Within GGA-PBE, B2 NiAl (Pm-3m) (at 2 GPa) is found to have a density of states within about 0.2 eV of the Fermi energy of 0.419 states/eV per atom and a ⟨v_F⟩ of 7.322 10⁵ m/s.
Within PBEsol+D3, Sn3CGe2 (I-4m2) is found to have a density of states within about 0.2 eV of the Fermi energy of 0.189 states/eV per atom.
Within GGA-PBE, TaSnS4 (P-3m1) is found to have a density of states within about 0.2 eV of the Fermi energy of 0.318 states/eV per atom.
NbReS4 (P-6m2) (at 1 GPa) was studied in GGA-PBE, where its density of states within about 0.2 eV of the Fermi energy equals 0.727 states/eV per atom.
HfScAuGa (F-43m) (on the lattice of LuScAuGa) was studied in r²SCAN, where its density of states within about 0.2 eV of the Fermi energy equals 1.178 states/eV per atom and its ⟨v_F⟩ equals 2.297 10⁵ m/s.
Within WC, CoRu3GeSi3 (Pm) (on the lattice of CoPt3GeSi3) is found to have a density of states within about 0.2 eV of the Fermi energy of 0.892 states/eV per atom.
Within GGA-PBE, InSb (Pmmn) (-1.5% uniaxial strain along [100]) is found to have a density of states within about 0.2 eV of the Fermi energy of 0.417 states/eV per atom and a ⟨v_F⟩ of 10.25 10⁵ m/s.
Within r²SCAN+rVV10, InGaAsBi (Pmm2) (remark: doubtful) is found to have a density of states within about 0.2 eV of the Fermi energy of 0.056 states/eV per atom.
Within GGA-PBEsol, Li2AgSn (F-43m) is found to have a density of states within about 0.2 eV of the Fermi energy of 0.260 states/eV per atom, a ⟨v_F⟩ of 10.21 10⁵ m/s, an orientationally averaged unscreened plasma frequency of 6.579 eV and a direction-averaged ρλ of 11.96 10⁻¹⁶ Ω m².
TiMoN (I41md) was studied in MS2, where its density of states within about 0.2 eV of the Fermi energy equals 0.845 states/eV per atom.
NbSi2C3 (I-4m2) (-1% uniaxial strain along [001]) was studied in GGA-PBEsol, where its density of states within about 0.2 eV of the Fermi energy equals 0.411 states/eV per atom, its E_strain equals 0.820 meV/atom and its longitudinal stress in uniaxial tension (+) or compression (−) equals -2.052 GPa.
Within GGA-PBE, OsSi (Pm-3m) (remark: doubtful) is found to have a density of states within about 0.2 eV of the Fermi energy of 0.153 states/eV per atom.